SCAN run on Hf2N2O in C2/c, no. 15 (remark: doubtful: it includes the strain energy of another functional's geometry) finished: formation energy = -2.50 eV/atom
r2SCAN meta-GGA run on SnPb2CGe2 in P3m1, no. 156 (remark: doubtful: it includes the strain energy of another functional's geometry) finished: formation energy = 0.78 eV/atom
SevenNet-l3i5+D3(BJ) (machine-learned potential) run on SnPt2S6 in P-31m finished: formation energy = -0.47 eV/atom
vdW-DF-C09 run on Ta3VO8 in Cmmm (remark: doubtful: it includes the strain energy of another functional's geometry) finished: formation energy = -2.89 eV/atom
DFT (PBEsol) run on Ag2CdHgAs2S6 in P1, no. 1 finished: formation energy = -0.22 eV/atom
PET-OMat-S (machine-learned potential) run on PdAgNiIn in P3m1, no. 156 finished: formation energy = 0.03 eV/atom
DFT (PBE) run on RePtNiGa in F-43m, no. 216 (remark: not the ground state) finished: formation energy = 0.18 eV/atom
PET-OMAD-S (machine-learned potential) run on Sn2CGe in R3m finished: formation energy = 0.62 eV/atom
r2SCAN meta-GGA run on Hf3ZrO8 in P4/mmm, no. 123 finished: formation energy = -3.71 eV/atom
PW91 run on β-cobalt aluminide finished: formation energy = -0.63 eV/atom; vs observed: formation enthalpy = -26.4 kcal/mol (CsCl type)
SCAN run on BaAgAs in P63/mmc, no. 194 (remark: doubtful: it includes the strain energy of another functional's geometry) finished: formation energy = -0.92 eV/atom
rev-vdW-DF2 run on Al2B2N3As in Pmm2, no. 25 finished: formation energy = -0.08 eV/atom
PET-MAD-S 1.6 (machine-learned potential) run on GeVCSn in Pmm2, no. 25 finished: formation energy = 0.50 eV/atom
DFT (PBEsol) run on In3Al3N4As2 in P3m1 finished: formation energy = -0.25 eV/atom
DFT-LDA run on SnZnO2 in P4mm, no. 99 finished: formation energy = -1.25 eV/atom
DFT (PBEsol) run on RuNiSi4 in R-3m, no. 166 finished: formation energy = -0.41 eV/atom